{"compound": "Pt5GaP", "space_group": "P4/mmm", "method": "r2SCAN + spin-orbit coupling", "remark": "The undoped crystal's own electrons and holes change the coefficient by 10 μV/K or more up to 10²⁰ per cm³ at 300 K, up to 10²¹ at 600 K and up to 10²¹ at 900 K, and the second set's often at heavier doping and lower temperature too. Those values, of which some even have their sign reversed, hang on the overlap, and on giving electrons and holes the same relaxation time. r2SCAN can close a real gap. HSE06 gives these bands no gap", "σa/τ (undoped, 300 K) [×10¹⁸ per Ω m s]": 130, "σa/τ (undoped, 600 K) [×10¹⁸ per Ω m s]": 140, "σa/τ (undoped, 900 K) [×10¹⁸ per Ω m s]": 140, "intrinsic c-axis conductivity normalised by the relaxation time τ at 300 K [×10¹⁸ per Ω m s]": 200, "intrinsic c-axis conductivity normalised by the relaxation time τ at 600 K [×10¹⁸ per Ω m s]": 200, "intrinsic c-axis conductivity normalised by the relaxation time τ at 900 K [×10¹⁸ per Ω m s]": 200}
{"compound": "O8 Pt3 Sr2", "space_group": "R-3m, #166", "system": "evaluated at temperature T = 300 K", "method": "r2SCAN meta-GGA", "cubic anharmonic force as a percentage of the harmonic force at classical thermal displacements": 13, "four-phonon scattering as a percentage of all scattering of heat-carrying phonons": 3, "wave-like tunneling share of κL in percent": 1}
{"compound": "YOF (yttrium oxyfluoride)", "space_group": "Pnma, #62", "method": "r2SCAN meta-GGA", "wavenumber of the most intense Raman band [cm^-1]": 259, "strongest Raman peak area as % of total spectral area": 22, "absolute Raman scattering efficiency of the strongest line [×10⁻⁹ per cm per sr]": 38, "Raman efficiency summed over all modes [×10⁻⁹ per cm per sr]": 170, "average electronic dielectric constant": 3.15}
{"compound": "Ge5F12", "space_group": "P21/c", "method": "r2SCAN and r2SCAN+rVV10", "static dielectric constant κ": 20.7}